The ligand transfer F* + AlCl(CH3)2 → Cl* + AlF(CH3)2, which hands Cl to a top Hf atom (originally bonded to 5 F and 3 O) on m-HfO2(-111) fluorinated to 18.3 F per nm² (periodic surface cell, 1.31 nm² in area) was studied in r2SCAN+rVV10 (remark: the starting site has a lower form; the surface is metastable, as it has a lower form), where its chlorine-hafnium distance in the transition-state geometry, for the bond that forms equals 3.34 Å, its aluminum-fluorine distance in the transition-state geometry, for the bond that forms equals 2.02 Å, its Al-Cl separation at the saddle point (bond broken in the reaction) equals 2.84 Å, its F-Hf distance at the transition state, a bond that the reaction breaks, shorter of two equals 2.20 Å, its r‡(F-Hf), longer of two cleaved bonds equals 2.31 Å and its lower bound on the imaginary frequency of the transition state equals 70 cm⁻¹.
The ligand transfer F* + SiCl2(CH3)2 → Cl* + SiFCl(CH3)2, which hands Cl to a top Hf atom (originally bonded to 6 F) on HfF4 (100) (periodic surface cell, 1.52 nm² in area) was studied in r2SCAN+rVV10, where its chlorine-hafnium distance in the transition-state geometry, for the bond that forms equals 2.51 Å, its silicon-fluorine distance in the transition-state geometry, for the bond that forms equals 2.09 Å, its Si-Cl separation at the saddle point (bond broken in the reaction) equals 2.47 Å, its F-Hf separation at the saddle point (bond broken in the reaction) equals 2.01 Å and its lower bound on the imaginary frequency of the transition state equals 161 cm⁻¹.